Simulation summary

According to DFT (PBEsol), Ca4AuAgN2 in Amm2 has a shear modulus (VRH average) of 35.80 GPa, a Hill Young's modulus E$_{H}$ of 90.04 GPa, a polycrystalline Poisson's ratio ν (Hill average) of 0.258, a longitudinal acoustic velocity (polycrystalline average) of 4.553 km/s, a polycrystalline transverse sound velocity of 2.601 km/s and a θ$_{D}$ from the mean sound velocity of 320.6 K.
At the r2SCAN meta-GGA level, neutral interstitial H in Ta$_{3}$W$_{2}$ in I4/mmm (simulation box of 25 atoms) shows a max. displacement of host atoms of 0.051 Å.
According to HSE12, a two-dimensional structure of ThSe$_{2}$Cl$_{2}$ in C2/m (thickness 1 layer) has a VBM depth below vacuum of 6.77 eV.
At the HSE06 hybrid DFT level, orthorhombic perovskite magnesium metatitanate in Pnma shows a calculated VBM–CBM gap of 4.03 eV. When MgTiO3 (geikielite, R-3) is measured, the band gap is 3.7 eV.
According to r2SCAN+D3(BJ)-ATM, K substituting for Rb in CsRbBr2F2 in I4mm (1 in 5) has a substitution energy of 0.07 eV.
According to DFT (PBEsol), a neutral vacancy on the Sc sublattice in MgScGa in P31m (simulation box of 27 atoms) has an electronic density of states near the Fermi level (within about 0.4 eV) of 0.507 states/eV per atom.
According to r2SCAN meta-GGA, Ba$_{2}$AgB$_{2}$S$_{6}$ in C2/m has a lattice parameter along the a axis of 11.92 Å, a b of 6.315 Å, a cell parameter along the c axis of 7.413 Å, a theoretical density of 3.857 g/cm^3, a nearest-neighbor distance averaged over all atoms of 2.119 Å and a β (conventional cell) of 113.0 deg.
According to N12, substitutional Ca on the Mg site in magnesium carbodiimide in R-3m (substitution level 1/16) has a substitution energy of -0.70 eV.
At the DFT (PBEsol) level, ordered In$_{0.5}$Ga$_{1.5}$NAs in P3m1 shows a shear modulus (VRH average) of 38.09 GPa, a Hill Young's modulus E$_{H}$ of 99.85 GPa, a single-crystal elastic constant C11 of 137.6 GPa, a single-crystal elastic constant C12 of 53.34 GPa, a single-crystal elastic constant C13 of 55.72 GPa and a single-crystal elastic constant C33 of 196.2 GPa.
At the r2SCAN+D3(BJ) level, ZrMoN$_{2}$ in R-3 shows an electronic density of states near the Fermi level (within about 0.4 eV) of 0.299 states/eV per atom.
At the HISS+SOC level, a two-dimensional structure of silicon monotelluride in Cmc2$_{1}$ (3 monolayers) shows a calculated E$_{g}$^dir of 1.383 eV.
According to r2SCAN+rVV10, substitutional Y on the Pb site (6-fold site) in lead tetroxide in P4$_{2}$/mbc (substitution level 1/12) has a calculated largest gap near E$_{F}$ of 1.639 eV and a calculated energy separation between the highest filled and lowest empty states of 0.000 eV. Experimentally, undoped Pb3O4 (red lead, P42/mbc) has a band gap of 2.14 eV.
According to r2SCAN-L, neutral antisite Y on the Mg sublattice (site 2 of 2) in CaMg$_{6}$Y in P4/mmm (relative to the pure elements, supercell of 32 atoms) (remark: doubtful: it includes the strain energy of another functional's geometry) has a ΔE$_{f}$ of 0.22 eV.
At the r2SCAN meta-GGA level, the (100) facet of Pb$_{4}$AsI$_{5}$ in C2/m (9.6 Å thick layer) shows an electron affinity χ of 3.86 eV.
According to r2SCAN meta-GGA, the (001) facet of MoSn$_{2}$O$_{6}$ in P4$_{2}$/mnm (19.4 Å thick layer) has a workfunction of 4.34 eV.
According to HSE06 hybrid DFT, the (11-20) surface of NiAgCu2 in R3m (5.3 Å film) has a magnetization M of 0.23 μB/atom.